{"formula": "adsorbate-free Al(111)", "case": "surface Al atom (bonded to 6 Al, and to F of the adsorbate; 0.4 Å above the adsorbate-free surface's top heavy atom; one of 2 alike) beside reacted MoF6 (split into F4Mo (on Al) and 2 × F (on Al)), at a coverage of 0.91/nm²", "xc": "r2SCAN+rVV10", "remark": "other products may be lower", "shortest Al-Al bond distance [Å]": 2.83, "longest Al–Al bond [Å]": 2.92, "surface–adsorbate Al–F bond length [Å]": 1.82}